r²SCAN-D4/SMD//B3LYP-D4 run on Br2 + In(OH)2(AsH2)(H2O) → AsH2Br + InBr(OH)2(H2O) (in water), undissociated molecules at 1 mol/L in pure water, no explicit solvent (remark: checked against only a few measurements) finished: Δ_rG(25 °C) = -205.0 kJ/mol
HSE06-D3(BJ)//r²SCAN+rVV10 run on hydroxylated α-cristobalite SiO2(101) with 4.9 single silanols per nm², reaction Hf-O-H* + SiH3(NiPr2) → Hf-O-SiH3* + HNiPr2 (next cycle's ligand exchange; following O-H* + HfCl4 → O-HfCl3* + HCl and then O-HfCl3* + H2O → O-HfCl2(OH)* + HCl and then O-HfCl2(OH)* + H2O → O-HfCl(OH)2* + HCl and then O-HfCl(OH)2* + H2O → O-Hf(OH)3* + HCl; the grafted Hf is bonded to one O and one OH of the surface), 1.63 nm² cell (remark: not checked against measurements) finished: precursor-state adsorption energy before reaction (negative = bound) = -0.85 eV, ΔE_rxn from the separated reactants to the separated products = -0.73 eV, best-site reaction energy including product desorption, from separated reactants to separated products (best of the sites found) = -0.84 eV, reaction energy from separated reactants to adsorbed products, before desorption = -1.49 eV, ΔE_des of the gaseous product = 0.75 eV